Q: What does r2SCAN+D3(BJ) give for Li2IrI5Br (Cm)?
A: The GH is 5.15 GPa, the Hill Young's modulus EH is 14.01 GPa and the Poisson's ratio (Voigt–Reuss–Hill average) is 0.359.

Task: estimate the PET-MAD-S 1.6 (machine-learned potential) result for Al2ZnBa (R-3m, no. 166).
Answer: GH 24.73 GPa, Hill Young's modulus EH 62.05 GPa, elastic stiffness coefficient c11 83.35 GPa, elastic stiffness coefficient c12 27.17 GPa, elastic stiffness coefficient c13 24.59 GPa and elastic stiffness coefficient c33 63.52 GPa

Task: estimate the SevenNet-l3i5 (machine-learned potential) result for VCo3Ni3 (P63/m).
Answer: GH 61.15 GPa, Hill Young's modulus EH 166.2 GPa, elastic stiffness coefficient c11 293.4 GPa, elastic stiffness coefficient c12 167.7 GPa, elastic stiffness coefficient c13 130.2 GPa and elastic stiffness coefficient c33 324.7 GPa

Q: What does PET-OMAD-S (machine-learned potential) give for LaY5SbAs5 (P1)?
A: The GH is 38.03 GPa, the Hill Young's modulus EH is 97.18 GPa, the maximum zone-centre vibrational frequency of the computational cell is 192.8 1/cm, the mixing energy relative to LaY5Sb6 and LaY5As6 in the C2/m structure is 12.51 meV/atom, the Poisson's ratio (Voigt–Reuss–Hill average) is 0.278 and the polycrystalline P-wave velocity is 4.583 km s⁻¹.

Q: What does PET-MAD-S 1.6 (machine-learned potential) give for ordered Cd0.6Hg0.2Zn0.2S (R3m, no. 160)?
A: The GH is 16.11 GPa, the Hill Young's modulus EH is 44.38 GPa, the elastic stiffness coefficient c11 is 84.13 GPa, the elastic stiffness coefficient c12 is 47.00 GPa, the elastic stiffness coefficient c13 is 45.39 GPa and the elastic stiffness coefficient c33 is 100.6 GPa.

Q: What does PET-OMat-S (machine-learned potential) give for BiIn2LaSe4 (P2/m, no. 10)?
A: The GH is 16.17 GPa, the Hill Young's modulus EH is 41.85 GPa, the Poisson's ratio (Voigt–Reuss–Hill average) is 0.294, the polycrystalline P-wave velocity is 3.041 km s⁻¹, the speed of sound (shear waves, polycrystal) is 1.643 km s⁻¹ and the θD from the mean sound velocity is 173.9 K.

Task: estimate the GGA-PBEsol result for InAgMgS3 (Cm, no. 8).
Answer: GH 15.74 GPa, Hill Young's modulus EH 43.43 GPa, maximum zone-centre vibrational frequency of the computational cell 362.5 1/cm, Poisson's ratio (Voigt–Reuss–Hill average) 0.380, polycrystalline P-wave velocity 4.476 km s⁻¹ and speed of sound (shear waves, polycrystal) 1.969 km s⁻¹

Q: What does PET-OMat-S (machine-learned potential) give for Co8CN3 (C2/m, no. 12)?
A: The GH is 107.6 GPa, the Hill Young's modulus EH is 283.0 GPa, the maximum zone-centre vibrational frequency of the computational cell is 737.3 1/cm, the mixing energy relative to Co2N and Co2C in the Pnnm structure is -8.210 meV/atom, the Poisson's ratio (Voigt–Reuss–Hill average) is 0.315 and the polycrystalline P-wave velocity is 7.073 km s⁻¹.